First-principles data

Bi<sub>2</sub>HfBaO<sub>8</sub> (space group C2/m) was studied in DFT (r2SCAN), where its formation energy from the elements equals -1.9 eV per atom.

La2AuZnSi2 (space group P-6m2) was studied in DFT (PBEsol), where its length of lattice vector a equals 4.250 Å, its unit-cell edge length c equals 8.578 Å, its density ρ equals 7.381 g/cc and its average nearest-neighbor distance equals 2.717 Å.

ZrBi<sub>2</sub>BaO<sub>6</sub> (space group R-3) was studied in DFT (r2SCAN), where its atomic volume equals 18 Å3/atom.

ScCu<sub>3</sub> (space group I4/mmm) was studied in hybrid DFT (HSE06), where its atomic volume equals 14 Å3/atom.

Within PET-OMAD-S (machine-learned potential), BaMgAl3 (space group I-4m2) is found to have an arithmetic mean of the Voigt and Reuss shear moduli of 31.71 GPa, an E<sub>Hill</sub> of 77.12 GPa, an elastic constant C<sub>11</sub> of 76.98 GPa, an elastic constant C<sub>12</sub> of 24.26 GPa, an elastic constant C<sub>13</sub> of 30.94 GPa and an elastic constant C<sub>33</sub> of 82.30 GPa.

TlAgTe (space group P-6m2) was studied in DFT (r2SCAN), where its density ρ equals 7.862 g/cc, its average nearest-neighbor distance equals 3.040 Å, its length of lattice vector a equals 4.757 Å, its unit-cell edge length c equals 4.740 Å and its shortest interatomic distance involving Ag equals 2.747 Å.

P<sub>2</sub>Te<sub>3</sub> (space group C2/m) was studied in r²SCAN+D3(BJ), where its length of lattice vector a equals 6.759 Å, its lattice parameter b equals 3.894 Å, its unit-cell edge length c equals 10.10 Å, its density ρ equals 5.697 g/cc, its average nearest-neighbor distance equals 2.753 Å and its average bond length from P to its 6 closest atoms equals 2.791 Å.

Within EAM (force field), Cu<sub>2</sub>AuPd<sub>2</sub> (space group C2/m) is found to have a bulk elastic modulus of 154 GPa.